Q: What does r²SCANh give for NaCaTiTaO6 (space group Pc)?
A: The ΔEf is -3.18 eV atom⁻¹.

Q: What does r2SCAN meta-GGA give for MnCu₄In (space group P6₃mc, no. 186)?
A: The ΔEf is -0.06 eV atom⁻¹.

Task: estimate the r²SCAN+rVV10 result for ordered Ba₀.₅Sr₀.₅O (space group R3̄m, no. 166).
Answer: ΔEf -2.92 eV atom⁻¹

Task: estimate the HSE06 hybrid DFT result for Sm₂ScTaO₇ (space group Imma, no. 74).
Answer: ΔEf -3.50 eV atom⁻¹

Task: estimate the r2SCAN meta-GGA result for MgZr4N5 (space group R-3m).
Answer: ΔEf -1.80 eV atom⁻¹

Task: estimate the r²SCAN+rVV10 result for YSc2Te4 (space group C2/m).
Answer: ΔEf -1.51 eV atom⁻¹

Q: What does r2SCAN meta-GGA give for Rb₂Au₃In (space group Pmma, no. 51)?
A: The ΔEf is -0.39 eV atom⁻¹.

Task: estimate the r2SCAN meta-GGA result for Zr₄N (space group P3̄m1, no. 164).
Answer: ΔEf -0.78 eV atom⁻¹

Task: estimate the r2SCAN meta-GGA result for Mg2RuSi2 (space group Immm).
Answer: ΔEf -0.32 eV atom⁻¹

Task: estimate the r²SCAN+rVV10 result for Mg₃MnSe₄ (space group P4̄3m, no. 215).
Answer: ΔEf -1.30 eV atom⁻¹

Q: What does r²SCAN+rVV10 give for PdZnIn (space group Pnma, no. 62)?
A: The ΔEf is -0.43 eV atom⁻¹.

Task: estimate the r²SCAN0 result for double perovskite Ba₂ErSbO₆.
Answer: ΔEf -3.01 eV atom⁻¹

Task: estimate the HSE06 hybrid DFT result for Cu2GaBS4 (space group I-4).
Answer: ΔEf -0.59 eV atom⁻¹

Q: What does r2SCAN meta-GGA give for Sc₃PtAl₃Ge₂ (space group P6̄2m, no. 189)?
A: The ΔEf is -0.95 eV atom⁻¹.

Task: estimate the r²SCAN+rVV10 result for Ti3AlC2 (space group P63/mmc).
Answer: ΔEf -0.90 eV atom⁻¹

Q: What does r2SCAN meta-GGA give for Mg₂TeO₅ (space group C2/c, no. 15)?
A: The ΔEf is -2.12 eV atom⁻¹.

Q: What does r²SCAN+rVV10 give for ordered Ag₂Te₀.₅S₂.₅ (space group I4/m, no. 87)?
A: The ΔEf is -0.06 eV atom⁻¹.

Q: What does r²SCAN+rVV10 give for tetratin triphosphide (space group R3̄m, no. 166)?
A: The ΔEf is -0.05 eV atom⁻¹.

Q: What does r2SCAN meta-GGA give for Ba₂Ru₃O₁₀ (space group C2/m, no. 12)?
A: The ΔEf is -1.70 eV atom⁻¹.

Task: estimate the r²SCAN+rVV10 result for TlSn₂Se₃ (space group Immm, no. 71).
Answer: ΔEf -0.43 eV atom⁻¹

Task: estimate the r²SCAN+rVV10 result for SrP6N12H4 (space group Fmm2).
Answer: ΔEf -0.73 eV atom⁻¹

Task: estimate the r²SCAN+U+rVV10 result for Li₄CoSbO₆ (space group C2, no. 5).
Answer: ΔEf -1.97 eV atom⁻¹

Task: estimate the r2SCAN meta-GGA result for CuInSiSe₄ (space group I4̄, no. 82).
Answer: ΔEf -0.54 eV atom⁻¹

Task: estimate the r2SCAN meta-GGA result for Au₃Al (space group Pmmn, no. 59).
Answer: ΔEf -0.21 eV atom⁻¹

Q: What does r²SCAN+rVV10 give for SbS₂ (space group C2/m, no. 12)?
A: The ΔEf is -0.26 eV atom⁻¹.

Task: estimate the HSE06+D3 result for FeHfCl₆ (space group P3̄1c, no. 163).
Answer: ΔEf -1.83 eV atom⁻¹

Task: estimate the r²SCAN+rVV10 result for SrMg₅Sb₄ (space group P3̄m1, no. 164).
Answer: ΔEf -0.70 eV atom⁻¹

Task: estimate the DFT (PBEsol) result for SrMg₉Al₃ (space group C2/m, no. 12).
Answer: ΔEf -0.06 eV atom⁻¹

Task: estimate the r2SCAN meta-GGA result for InZr₃N₂ (space group P6₃/mmc, no. 194).
Answer: ΔEf -1.44 eV atom⁻¹

Task: estimate the r2SCAN meta-GGA result for SrCa₂Ir (space group Pnma, no. 62).
Answer: ΔEf -0.26 eV atom⁻¹

Task: estimate the HSE06 hybrid DFT result for Cu2HgSnSeS3 (space group Cm).
Answer: ΔEf -0.40 eV atom⁻¹

Q: What does HSE06 hybrid DFT give for Mg₂ZnO₃ (space group Immm, no. 71)?
A: The ΔEf is -2.34 eV atom⁻¹.